Computed values

SnNi$_{4}$SiO$_{8}$ (F$\bar{4}$3m) was studied in MACE-MPA-0 (machine-learned potential), where its bulk modulus equals 181 GPa.
Within PET-OMAD-S (machine-learned potential), Al$_{2}$Ga$_{2}$As$_{3}$P (Cmm2) is found to have a bulk modulus of 69 GPa.
HfIr2Ga (I4/mmm) was studied in PET-OMat-S (machine-learned potential), where its bulk modulus equals 213 GPa.
Fe$_{2}$YGeSi (I4mm) was studied in GGA-PBEsol, where its bulk modulus equals 147 GPa.
Rb2Ag2TiSe4 (C222) was studied in PET-MAD-S 1.6+D3(BJ) (machine-learned potential), where its bulk modulus equals 27 GPa.
CaSrO$_{4}$ (P2/c) was studied in GGA-PBEsol, where its bulk modulus equals 86 GPa.
HfSnK$_{2}$Te$_{2}$Se$_{2}$ (P2/m) was studied in SevenNet-l3i5 (machine-learned potential), where its bulk modulus equals 28 GPa.
TaW2N3 (P4/mmm) was studied in WC, where its bulk modulus equals 351 GPa.
Bi2STeCl2 (P3m1) was studied in rVV10, where its bulk modulus equals 27 GPa.
Within PET-MAD-S 1.6+D3(BJ) (machine-learned potential), Bi4Sb2S3 (P-3m1) is found to have a bulk modulus of 49 GPa.
Within GGA-PBEsol, Al$_{2}$Cd$_{3}$La (P6/mmm) is found to have a bulk modulus of 66 GPa.
Within PET-OMAD-S (machine-learned potential), Zn$_{2}$Cd$_{3}$Se$_{2}$Te$_{3}$ (R3m) is found to have a bulk modulus of 47 GPa.
PtRh$_{2}$Nb$_{3}$ (P4/mmm) was studied in GGA-PBEsol, where its bulk modulus equals 248 GPa.
Al$_{2}$Os$_{2}$LaB (P4/mmm) was studied in r2SCAN meta-GGA, where its bulk modulus equals 157 GPa.
Ag$_{2}$NaCsTe$_{2}$ (P$\bar{3}$m1) was studied in GGA-PBEsol, where its bulk modulus equals 29 GPa.
Within SevenNet-l3i5+D3(BJ) (machine-learned potential), HgRbCsO$_{2}$ (I4mm) is found to have a bulk modulus of 24 GPa.
Within HSE06 hybrid DFT, VTa$_{5}$ (P4/mmm) is found to have a bulk modulus of 202 GPa.
Within GGA-PBEsol, Cd$_{4}$MgAgLa (P4/mmm) is found to have a bulk modulus of 55 GPa.
BaB$_{2}$ZrS$_{3}$O$_{3}$ (P1) was studied in GGA-PBEsol, where its bulk modulus equals 57 GPa.
RuLuKH$_{6}$ (F$\bar{4}$3m) was studied in GGA-PBEsol, where its bulk modulus equals 65 GPa.
MgZn$_{2}$Rh$_{4}$Ti (P4/mmm) was studied in PET-OMat-S (machine-learned potential), where its bulk modulus equals 160 GPa.
Te2As2S (R-3m) was studied in PET-OMat-S+D3(BJ) (machine-learned potential), where its bulk modulus equals 47 GPa.
Al$_{3}$Ni$_{2}$ (P6$_{3}$/mmc) was studied in GGA-PBEsol, where its bulk modulus equals 124 GPa.
Al$_{5}$Ni$_{4}$Co (P4/mmm) was studied in EAM (force field), where its bulk modulus equals 107 GPa.